Simulation summary

In₄AgNi₃ in No. 229, +2.25% shear strain between [001] and [110] / WC / calculated band-gap energy: 0.00 eV
AlCuOTe in No. 129 / SevenNet-l3i5 (machine-learned potential) / volume: 15.5 Å^3/atom
AlHfN in No. 129 / DFT (LDA) / density of states within about 0.2 eV of the Fermi energy: 0.301 states/eV per atom
NiSi₂P₃ in No. 8, Imm2 order / DFT-r2SCAN / density of states within about 0.4 eV of the Fermi energy: 0.247 states/eV per atom